{"formula": "monoclinic GdGaGe2O7", "sg": "P21/c", "xc": "r2SCAN", "m(Gd) [Bohr magnetons]": 6.87}
{"formula": "monoclinic Cs2Ce2ScS6", "sg": "C2/m", "xc": "r²SCAN+rVV10", "m(Ce) [Bohr magnetons]": 0.56}
{"formula": "tetragonal FeCo2Al4", "sg": "I4/mmm", "xc": "r2SCAN", "m(Fe) [Bohr magnetons]": -1.49, "m(Co) [Bohr magnetons]": 0.87}
{"formula": "orthorhombic Ag3Cr2O8", "sg": "Cmce", "xc": "r2SCAN", "m(Cr) [Bohr magnetons]": -0.04}
{"formula": "tetragonal Sc3MnRh4", "sg": "P4/mmm", "xc": "r2SCAN", "m(Mn) [Bohr magnetons]": 4.07}
{"formula": "orthorhombic KNiNp2S4", "sg": "Cmcm", "xc": "r2SCAN", "m(Ni) [Bohr magnetons]": -0.61, "m(Np) [Bohr magnetons]": 3.47}
{"formula": "monoclinic Cs2KCu2Cl6", "sg": "C2/m", "xc": "r²SCAN+rVV10", "m(Cu) [Bohr magnetons]": 0.34}
{"formula": "orthorhombic K2U2Se5", "sg": "Cmce", "xc": "r²SCAN+rVV10", "m(U) [Bohr magnetons]": 2.00}
{"formula": "orthorhombic YMnNi4", "sg": "Cmmm", "xc": "r2SCAN", "m(Y) [Bohr magnetons]": -0.13, "m(Mn) [Bohr magnetons]": 3.50}
{"formula": "monoclinic Tl3VBr7", "sg": "C2", "xc": "r²SCAN+U+rVV10", "m(V) [Bohr magnetons]": 1.78}
{"formula": "KZnNpSe3", "sg": "Cmcm", "xc": "r²SCAN+rVV10", "m(Np) [Bohr magnetons]": 3.74}
{"formula": "monoclinic Na2PbRhF8", "sg": "P2/m", "xc": "r2SCAN", "m(Rh) [Bohr magnetons]": 0.57}
{"formula": "CaAgMoCl6", "sg": "P-31c", "xc": "r²SCAN+U+rVV10", "m(Mo) [Bohr magnetons]": 2.16}
{"formula": "Mn3FeAs4", "sg": "P2/m", "xc": "r2SCAN", "m(Fe) [Bohr magnetons]": 2.67}
{"formula": "Rb3LaPu2S6", "sg": "C2/m", "xc": "r²SCAN+rVV10", "m(Pu) [Bohr magnetons]": 4.74}
{"formula": "rhombohedral Fe3Al", "sg": "R-3m", "xc": "r2SCAN", "m(Fe) [Bohr magnetons]": 2.71, "m(Al) [Bohr magnetons]": -0.11, "measured": "Fe3Al (bcc, CsCl superlattice): ordered moment 2.14 μB (for Fe, Fe II site)"}
{"formula": "tetragonal Fe6Ge2C", "sg": "P4/mmm", "xc": "r2SCAN", "m(C) [Bohr magnetons]": -0.04}
{"formula": "tetragonal Fe3Co2", "sg": "I4/mmm", "xc": "r2SCAN", "m(Co) [Bohr magnetons]": 1.97}
{"formula": "rhombohedral Ti3VFe8", "sg": "R3m", "xc": "r2SCAN", "m(V) [Bohr magnetons]": -2.17}
{"formula": "trigonal KBaUCl6", "sg": "P-31c", "xc": "r²SCAN+U", "m(U) [Bohr magnetons]": 2.72}
{"formula": "monoclinic Yb2PdWO6", "sg": "C2/m", "xc": "r²SCAN+U", "m(Yb) [Bohr magnetons]": 0.52, "m(Pd) [Bohr magnetons]": 0.68}
{"formula": "Sc4CoIn3", "sg": "P4/mmm", "xc": "r2SCAN", "m(Co) [Bohr magnetons]": 1.59}
{"formula": "tetragonal Zr4Cu3Zn", "sg": "P4/mmm", "xc": "r2SCAN", "m(Zr) [Bohr magnetons]": 0.36}
{"formula": "CsKReF6", "sg": "P-31c", "xc": "r2SCAN", "m(Re) [Bohr magnetons]": 1.49, "m(F) [Bohr magnetons]": 0.07}
{"formula": "Cs4RbF6", "sg": "R-3c", "xc": "r2SCAN", "m(F) [Bohr magnetons]": 0.16}
{"formula": "Mn3Rh", "sg": "I4/mmm", "xc": "r2SCAN", "m(Rh) [Bohr magnetons]": 0.04}
{"formula": "CrP4O12", "sg": "C2/c", "xc": "r²SCAN+U", "m(Cr) [Bohr magnetons]": 2.02}
{"formula": "trigonal EuMgZnN2", "sg": "P3m1", "xc": "r2SCAN", "m(Eu) [Bohr magnetons]": 6.68}
{"formula": "monoclinic V3SI3Br4", "sg": "Cm", "xc": "r²SCAN+U+rVV10", "m(S) [Bohr magnetons]": -0.08}
{"formula": "cubic Sc12Fe6Sn", "sg": "Im-3", "xc": "r2SCAN", "m(Sc) [Bohr magnetons]": -0.19, "m(Fe) [Bohr magnetons]": 2.04, "m(Sn) [Bohr magnetons]": 0.04}
{"formula": "orthorhombic V5Fe", "sg": "Cmmm", "xc": "r2SCAN", "m(Fe) [Bohr magnetons]": -1.19}
{"formula": "trigonal AcAlI", "sg": "P-3m1", "xc": "r²SCAN+rVV10", "m(Ac) [Bohr magnetons]": 0.07}